When the Al(Si)-Al(Si) complex in diamond cubic elemental silicon [Fd-3m] (N↑ − N↓ equivalent to 0 μB at q = 0 and 1 μB at q = -1) is calculated with HSE06 + one-dimensional multiphonon theory (remark: from an extrapolated curve; such values missed their lab check badly, and real capture can be far faster), the direct nonradiative multiphonon hole capture cross section at T = 150 K, initial charge state -1 is 1.2e-14 cm², the direct nonradiative multiphonon hole capture cross section at T = 450 K, initial charge state -1 is 1.7e-14 cm², the hole capture coefficient C_p at 300 K by direct multiphonon capture, initial charge state -1 is 2.1e-07 cm³/s and the thermal activation energy of σ_p near 300 K, hole capture by the defect in charge state -1 is 0.01 eV.